Simulation summary

With rev-vdW-DF2//r²SCAN+rVV10, we obtain for GaEt3 adsorbed on fluorinated rutile SnO2(110), with 4.7 terminal F and 4.7 bridging F per nm² (molecular adsorption, coverage 0.78 nm⁻²) (remark: not checked against measurements; the gap nearly closes, so it's sensitive to the cell and method; depends on the slab's thickness; at best metastable, as a reacted form is lower in r2SCAN+rVV10) a ΔE_ads (negative means binding) of -1.77 eV.